First-principles data

compound; space group; case; method; remark; result; expt.
Rh2O3(II)-type In2O3(010); -; slab thickness = 11.2 Å; DFT (PBE); -; "mean distance to the nearest neighbour 2.140 Å; distance between the film's outermost nuclei 10.68 Å; shortest distance between two atoms 2.043 Å"; -
InAlO3; R32; neutral Al-on-In antisite, 40-atom cell, from the pure elements; MACE-MPA-0 (machine-learned potential); -; formation energy -3.3 eV; -
TiHfCN; P4mm, #99; -; DFT (PBEsol); -; density of states within about 0.4 eV of the Fermi level 0.254 states/eV per atom; -
Zn3Se2S; Imm2, #44; -; PET-OMAD-S+D3(BJ) (machine-learned potential); -; formation energy -0.7 eV/atom; -
LiLaIn6; P4/mmm; neutral La-on-Li antisite, 32-atom cell; DFT (PBEsol); -; "mean outward shift of the defect site's first shell of neighbours 0.099 Å; largest shift of a host atom 0.115 Å"; -
Hf2Se3Te; Cm; sheet, 1 layer; PBE+D3(BJ); -; formation energy -1.1 eV/atom; -
orthorhombic perovskite ScAlO3; -; As dopant on an O site (site 1 of 2), x_As = 4.17%; DFT (r2SCAN); doubtful; net spin moment of the cell 1 μB; -
W2SSe3; P3m1, #156; neutral missing W atom (next to 3 S and 3 Se), 24-atom supercell, referenced to the pure elements; DFT (LDA); doubtful: it includes the strain energy of another functional's geometry; formation energy 5.4 eV; -
HgTe; F-43m; (110) surface, 4.7 Å film; hybrid DFT (HSE06); -; computed smallest direct gap 1.920 eV; bulk HgTe (F-43m): band gap = 0.0 eV (300 K)
InGa2Al3N6; P3m1, #156; neutral missing Al atom (site 2 of 3), periodic cell with 36 atoms; DFT (PBE); doubtful: the moment doesn't fit the electron count, so bands are partly filled on this k-mesh; "net spin moment of the cell 2.75 μB; largest spin moment on one atom 0.449 μB"; -
Ge5SSe2Te2; Cm, #8; -; DFT (PBEsol); doubtful: the gap is so narrow that the bands may be inverted; hole mass (harmonic mean over directions) 0.079 m_e; -
Ru2IrCo(100); I4/mmm, #139; slab thickness = 7.4 Å; DFT (PBEsol); -; computed band gap 0.0 eV; -